{"formula": "La₁₀Si₈N₃", "sg": "No. 189", "xc": "r2SCAN", "volume [Å³/atom]": 23.9}
{"formula": "Rb₂AgCuF₈ (rubidium silver copper fluoride)", "sg": "No. 71", "xc": "r2SCAN", "volume [Å³/atom]": 15.8}
{"formula": "Mn₄Ni₅Si₃ (manganese nickel silicide)", "sg": "No. 38", "xc": "r2SCAN", "volume [Å³/atom]": 12.0}
{"formula": "Mg-Pd-Cu compound Mg₂PdCu₂", "sg": "No. 166", "xc": "r2SCAN", "volume [Å³/atom]": 14.7}
{"formula": "Sr-Cu-Ga-Sn compound Sr₂Cu₄Ga₃Sn", "sg": "No. 115", "xc": "r2SCAN", "volume [Å³/atom]": 19.5}
{"formula": "C10H22PPt", "sg": "P-1", "xc": "r2SCAN+rVV10", "volume [Å³/atom]": 8.4}
{"formula": "Hf2RhCu", "sg": "P4/mmm", "xc": "r2SCAN", "volume [Å³/atom]": 17.0}
{"formula": "Mg14CuBi", "sg": "P-6m2", "xc": "r2SCAN", "volume [Å³/atom]": 22.0}
{"formula": "Sc3Si", "sg": "P42/n", "xc": "r2SCAN", "volume [Å³/atom]": 21.6}
{"formula": "Sr-Au-In compound Sr₃Au₄In₄", "sg": "No. 71", "xc": "r2SCAN", "volume [Å³/atom]": 25.5}
{"formula": "C₁₅H₁₄O₃", "sg": "No. 7", "xc": "r2SCAN+rVV10", "volume [Å³/atom]": 8.8}
{"formula": "Ba₂PdPaS₅ (barium palladium protactinium sulfide)", "sg": "No. 36", "xc": "r2SCAN+rVV10", "volume [Å³/atom]": 25.4}